Simulation summary

trigonal Cu₈Ni₁₀O (0001) (P3̄m1, No. 164)
functional: r2SCAN meta-GGA
workfunction: 5.8 eV